Calculations on the (11-20) face of In5P3As2 (#160) (6.3 Å film) with DFT-PBEsol yield an electron affinity χ of 4.62 eV.

With DFT-PBEsol, we obtain for the (001) surface of galena (PbS) (Fm-3m) (12.1 Å film) an electron affinity χ of 3.34 eV. As measured, PbS (Fm-3m) has an electron affinity of 4.6 eV (300 K).